crystal; space group; system; functional; remark; result
AgRu5Ta4; No. 12; -; PET-MAD-S 1.6 (machine-learned potential); -; K0 215 GPa
PbCaC2O6; No. 148; -; HSE06; -; "calculated Eg^dir 5.809 eV; median optical transition energy E_med 9.510 eV"
InBrF; C2/m; -; GW (G₀W₀@PBEsol); -; calculated E_gap 3.53 eV
Sb2O3; No. 186; P = 8 GPa; HSE06; -; volumetric change -6.193 %
AlNb3N2; No. 194; -; HSE06; -; average volume per atom 12.9 Å3/atom
VCrRbCl6; No. 163; -; PBEsol; -; total magnetic moment per atom 0.67 μ_B/atom
beta-acetonitrile (C2H3N); No. 36; P = 2 GPa; PBEsol+D3(BJ); -; hole conductivity effective mass (directional harmonic mean) 1.289 m_e
Ag3CuBr8; R-3m; at 1 GPa; r2SCAN; -; DOS near EF (about ±0.4 eV) 0.838 states/eV per atom
KHg2F5; Immm; -; r2SCAN; -; K0 56 GPa
RuPu; No. 221; +2.4% uniaxial strain parallel to [110]; AM05; doubtful; total magnetic moment per atom 2.13 μ_B/atom
KCdCO3H; P-6m2; -; PBEsol; -; formation energy -1.24 eV per atom
AlInSrS4; No. 125; -; r2SCAN; -; hole conductivity effective mass (directional harmonic mean) 1.073 m_e
LuSe; No. 194; -; r2SCAN; -; "mass per unit volume 9.478 g/cc; ⟨dNN⟩ 2.786 Å; lattice constant a 3.887 Å; unit-cell edge length c 13.60 Å; avg. NN distance at the Se site (6 neighbors) 2.817 Å"
CrAg5; Cmmm; -; PBEsol; -; formation energy 0.21 eV per atom
Pd2CrO6; No. 12; spins antiparallel between neighbouring (010) planes; HSE06; -; maximum atom-resolved spin moment 2.038 μ_B
Ba2SrTe3; No. 164; lattice fixed to that of SrPb2Te3; PBEsol; -; effective mass of electrons 0.29 m_e